{"compound": "tetragonal Sc₂Ta₂Os₂Pt", "space_group": "I4/mmm", "method": "phonons alone in PBEsol, at 300 K", "electron λ_mfp(300 K) [nm]": 13.3}
{"compound": "La2ThC2", "space_group": "P-3m1", "method": "phonons alone in PBEsol, at 300 K", "electron λ_mfp(300 K) [nm]": 5.2}
{"compound": "C15 KBi₂", "method": "phonons alone in PBEsol, at 300 K", "electron λ_mfp(300 K) [nm]": 5.5}
{"compound": "tetragonal Zr₂Cu", "space_group": "I4/mcm", "method": "phonons alone in PBEsol, at 300 K", "electron λ_mfp(300 K) [nm]": 1.2}